Calculated properties

| Crystal | Case | Theory | Remark | ²⁷Al isotropic hyperfine coupling constant [MHz] | ²⁷Al anisotropic hyperfine constant b (A∥ = a + 2b) [MHz] |
|---|---|---|---|---|---|
| AlN | (S_N–Zr_Al) defect complex, charge +1, spin 1/2, about Cs symmetry, nucleus: Al with 3 N at 1.85 to 1.86 Å and 1 S at 2.20 Å, 3.75 Å from the atom with the most spin, mean of 2 alike | DFT-HSE06 | the isotropic part lacks core polarization | 6.70 | 0.90 |
| corundum (Al2O3) | Ir_i, charge -2, spin 1/2, about C1 symmetry, nucleus: Al with 5 O at 1.80 to 2.20 Å, 2.29 Å from the atom with the most spin | PBEsol on HSE06 geometries | a lower, rearranged state exists; the isotropic part lacks core polarization | 28.5 | 3.22 |